crystal  space group  case  method  result
beta-Si₃N₄  P6₃/m  C incorporated on the Si sublattice, charge-neutral  r2SCAN  nearest-neighbor C–N distance 1.53 angstrom; radial force constant of the shortest C–N pair 3.5 eV/Å²; d(C–N) for the 2nd closest N atom 1.54 angstrom; C–N stretching force constant for the 2nd nearest N atom 3.2 eV/Å²; d(C–N) for the 3rd–4th nearest N atoms 1.54 angstrom; C–N stretching force constant for the 3rd to 4th nearest N atoms 2.5 eV/Å²
wurtzite AlN  P6₃mc  C incorporated on the Al sublattice, charge state 0, 1 unpaired spin, C displaced from the lattice site  PBEsol  distance r(C–N) to the nearest N (counting atoms neighbouring C or its initial position) 1.47 angstrom; C–N stretching force constant for the nearest N among the neighbors of C and of its initial site 12.5 eV/Å²; interatomic distance from C to each of its 2nd to 3rd nearest N among the neighbours of C and of its original site 1.48 angstrom; C–N stretching force constant for the 2nd to 3rd nearest N atoms among the neighbors of C and of its initial site 11.8 eV/Å²; interatomic distance between C and the 4th nearest of the nitrogen atoms neighboring it or its starting position 2.72 angstrom; radial force constant for the 4th shortest C–N contact (counting N atoms neighbouring C or its unrelaxed site) -0.1 eV/Å²